Calculated properties

Compound; Functional; Result
a Σ13(320) grain boundary in Mo with S for its roomy atom and S for its tight atom; PET-MAD (a learned potential, grain ang: 16, relaxed ang: 11); "segregation energy per defect -1.79 eV; boundary energy 0.0817 J/m²; excess volume 0.914 Å"
Si atom jump along Si(III)–O–Ge (substitutional Ge at the Si(IV) position) at the boundary between Si(110) and SiO2 (structure A, -0.1% strain, crossing 1, 125° Si–O–Si angle); PET-MAD (a learned potential); "formation energy relative to the atom in crystalline Si 3.13 eV; energy change in the hop -0.999 eV"
reaction of H3Si–OCF3 with HF and CH3OH; OrbMol (a learned potential, on PBE0 structures); "barrier 0.107 eV; reaction energy -0.370 eV"
Σ9(221) copper grain boundary with oxygen in interstice 1 and sulfur substituted at the tight site; r2SCAN meta-GGA; "segregation energy per defect -0.789 eV; boundary energy -0.452 J/m²; excess volume 1.22 Å; specific resistance 1.165 fΩ m²"
As substituting for Si in plane 2 (site 1, 4 Si neighbors) at the a-Ti0.50Si0.50/Si interface, sample 14; HSE06 + spin-orbit coupling; "segregation energy from the bulk -0.723 eV; shift of the electron barrier -0.103 eV"
O* on +7%-strained Re_ML/Cu/Re(0001); PET-MAD (a learned potential); "O adsorption energy at 1/4 ML -6.23 eV; O adsorption energy from 1/4 to 1/2 ML -4.98 eV; O adsorption energy from 1/2 to 1 ML -3.81 eV; upright O vibration at 1/4 ML 381 cm⁻¹"
Si(001)/SiO2 interface (model A) with Si hopping via O-Si⁴⁺-O around site 23 (θ(Si-O-Si) = 148°, 139°); PET-MAD (a learned potential); "formation energy relative to the atom in crystalline Si 3.72 eV; energy change in the hop 0.360 eV"
Sb for Si in plane 1 (site 1, with 1 Ti, 3 Ge and 1 Si as neighbours) at a contact of amorphous Ti0.50(Si,Ge)0.50 on Si0.5Ge0.5, sample 21; r2SCAN (VASP, relaxed, spin orbit: False); "segregation energy from the bulk -1.08 eV; shift of the electron barrier -0.0592 eV; volume added by the dopant 16.1 Å³"
C-doped Mo Σ7(123) grain boundary (interstitial site 1); PET-MAD (a learned potential); "segregation energy per defect -1.54 eV; excess volume 0.245 Å"
(21-30) boundary between ruthenium grains with interstitial carbon impurities in cavities 1 and 2; PET-MAD (a learned potential); "segregation energy per defect -0.914 eV; boundary energy 0.547 J/m²; excess volume 0.498 Å"
vacancy-containing Σ3(111) Mo grain boundary (small-volume atomic site vacant); LDA (Quantum ESPRESSO, on a learned potential's structure); segregation energy per defect -3.04 eV
H3C–SiH3 bond insertion by GeH(NH2); OrbMol (a learned potential, on PBE0 structures); "insertion barrier 132.73 kJ/mol; reaction energy -73.41 kJ/mol; singlet-triplet gap of the attacker 181.42 kJ/mol"
Cu Σ3(112) grain boundary; PET-MAD (a learned potential); "boundary energy 0.656 J/m²; excess volume 0.118 Å"
P substituting for Si in plane 4 (site 1, 4 Si neighbors) at the a-Co0.50Si0.50/Si interface, sample 2; r2SCAN meta-GGA; "volume added by the dopant -1.87 Å³; energy left once the dopant is taken out 0.00024 eV; volume change left once the dopant is taken out, in size 0.089 Å³"
H3Si–SiH3 bond insertion by Al(SH); HSE06 (PySCF); "insertion barrier 95.28 kJ/mol; reaction energy -99.62 kJ/mol; singlet-triplet gap of the attacker 209.19 kJ/mol"
a (11-22) grain boundary in Ru; r2SCAN (VASP, on a learned potential's structure, coarse mesh); boundary energy 0.782 J/m²
oxygen chemisorbed on a one-atom-thick molybdenum overlayer on the (111) face of platinum at -2.5 percent strain; PET-MAD (a learned potential); "O adsorption energy at 1/4 ML -4.94 eV; O adsorption energy from 1/4 to 1/2 ML -5.18 eV; O adsorption energy from 1/2 to 1 ML -4.58 eV; upright O vibration at 1/4 ML 513 cm⁻¹"
N jump in a-SiO2 (model C, path O–Si⁴⁺–O, site 33, θ(Si–O–Si) = 126°, 155°); PET-MAD (a learned potential); "energy change in the hop 0.358 eV; migration barrier 1.85 eV"
N hopping along Si¹⁺-B(for O)-Si³⁺ at a Si(001)/SiO2 interface, model B (across 31: Si-O-Si 167°) at +7.0% strain; PET-MAD (a learned potential); "energy change in the hop -0.806 eV; migration barrier 2.57 eV"
Ga for Ge in plane 4 (site 3, with 2 Ge and 2 Si as neighbours) at a contact of amorphous Ti0.50(Si,Ge)0.50 on Si0.5Ge0.5, sample 1; r2SCAN meta-GGA; "volume added by the dopant -0.392 Å³; energy left once the dopant is taken out 0.00067 eV; volume change left once the dopant is taken out, in size 0.12 Å³"
Σ5(310) grain boundary in W with H at interstitial site 1 (2-fold supercell); LDA (SIESTA, unrelaxed, minimal basis); specific resistance 0.4244 fΩ m²
B hopping along Si⁰-Si³⁺-O at a rough Si(001)/SiO2 interface (entry 1: Si-Si 2.35 Å, Si-O-Si 115°) at +0.4% strain; PET-MAD (a learned potential); "energy change in the hop 0.609 eV; migration barrier 1.49 eV"
silicon contacted by amorphous Ti0.50Si0.50 (wide sample 6) with Al in place of Si at site 1 of plane 2 (4 neighboring Si atoms); r2SCAN (VASP, relaxed); "segregation energy from the bulk -0.929 eV; shift of the electron barrier 0.111 eV; volume added by the dopant -0.636 Å³"
Sn-on-Si substitution with 3 Ti, 2 Ge and 1 Si neighbours at the a-Ti0.62(Si,Ge)0.38-on-Si0.5Ge0.5 contact (layer 1, site 1, sample 3); a tunnelling model on r2SCAN (VASP, relaxed); log10 of the contact resistivity in Ω cm² -9.02
Si-site As at the junction of amorphous Ti0.50(Si,Ge)0.50 with Si0.5Ge0.5 (sample no. 9, layer 4, site no. 2, local environment: 1 Ge, 3 Si); a tunnelling model on HSE06 + spin-orbit coupling; log10 of the contact resistivity in Ω cm² -9.46
Ga substituting for Si in plane 3 (site 4, 4 Si neighbors) at the a-Ti0.50Si0.50/Si interface, sample 14; a tunnelling model on r2SCAN (VASP, relaxed); log10 of the contact resistivity in Ω cm² -9.10
Se substituting for Si in plane 2 (site 1, 4 Si neighbors) at the a-Ti0.33Si0.67/Si interface, sample 3; r2SCAN (our DFT code, unrelaxed); "segregation energy from the bulk -0.54 eV; shift of the electron barrier -0.595 eV"
interfacial Ge migration in Si(001)/SiO2 (model A, path O-Si⁴⁺-O, site 19, Si-O-Si angles 144°, 155°); PET-MAD (a learned potential); "energy change in the hop 1.05 eV; migration barrier 1.87 eV"
Ru (10-13) grain boundary with substitutional S at both the loose and tight sites; PET-MAD (a learned potential); "segregation energy per defect -0.698 eV; boundary energy -0.38 J/m²; excess volume 1.09 Å"
In substituting for Si in plane 3 (site 1, 4 Si neighbors) at the a-Ti0.50Si0.50/Si interface, sample 3; r2SCAN (VASP, relaxed, k points: 4, spin orbit: False); "segregation energy from the bulk -1.24 eV; shift of the electron barrier 0.273 eV; volume added by the dopant 10.1 Å³"
insertion channel of the CH(NH2) + FH2Si-Cl reaction; CCSD(T) at the basis limit; "binding energy of the complex 3.47 kJ/mol; insertion barrier -45.08 kJ/mol; reaction energy -112.79 kJ/mol"
Σ11(113) copper grain boundary with oxygen segregated to interstices 1 and 2; r2SCAN (CP2K, on a learned potential's structure); specific resistance 1.427 fΩ m²